MgSiO3 with an amorphous structure, one Kr atom, deepest energy well in a single cell, centered 2.23 Å from the closest atom of the undisturbed matrix, with a closest contact of 2.92 Å between Kr and O by r2SCAN on r2SCAN+rVV10 geometries (remark: not checked against measurements; a learned potential made the glass; bonds of the glass change) → E_sol (vs. free gas, < 0 if bound) 0.68 eV